Calculated properties

We ran DFT (PBEsol) on YUBi2 (P4/mmm) and found that its net magnetic moment μ is 0.7 μ_B/atom.
When a RbSnCl2I(110) slab (P-1) (18.4 Å film) is calculated with HLE16, the ionization energy is 7.5 eV.
We ran DFT-LDA on a Cd substitutional on Mn (Cd(Mn)) in CrMn2Si (Fm-3m) (1 in 16) (remark: doubtful: it includes the strain energy of another functional's geometry) and found that its energy of substitution is 3.7 eV.
When Ti7Ni3 (P63mc) is calculated with r2SCAN meta-GGA, the enthalpy of formation is -0.2 eV per atom.
When Mg2LaPd (Cmcm) is calculated with LAK, the electronic DOS in a window of about ±0.4 eV centered on the Fermi energy is 0.520 states/eV per atom.
When a neutral Si vacancy (V(Si)) in ZrFe10Si2 (C2/m) (26-atom cell) is calculated with HSEsol, the electronic DOS in a window of about ±0.4 eV centered on the Fermi energy is 0.406 states/eV per atom, the spin polarization around the Fermi energy is -30.68 %, the net μ_spin per cell is 52.39 μ_B and the maximum local spin moment is 3.119 μ_B.
We ran DFT (PBEsol) on YSc2In2N5 (I4/mmm) and found that its electron effective mass is 0.32 m0.
We ran r2SCAN meta-GGA on Ba2H3I (P-3m1) and found that its cell volume per atom is 24 Å3/atom.